Simulation summary

Compound  Space group  System  Functional  Nearest-neighbour distance of B in the bulk, charge state -1 [Å]  Lowdin charge of B, bulk defect in charge state -1 [e]
CSi  P6_3mc, no. 186  substitutional B on the Si site at the C core of the vacancy Frank partial, 4H polytype, b = 1/4[0001], line direction ⟨11-20⟩, fault plane (0001), lowest-energy core found, one defect every 12.3 Å along the line  r²SCAN  1.76  0.10